DFT-PBEsol run on (101) surface of α-cristobalite SiO2 with 4.9 Q³ silanols/nm², band of the O-H stretch of weakly hydrogen-bonded OH bonded to Si (the lower in wavenumber of 2 such; 2 modes per cell) at the reacting site before the step O-H* + HfBr4 → O-HfBr3* + HBr, 1.6 nm² surface cell finished: average length of the stretching bonds = 0.985 Å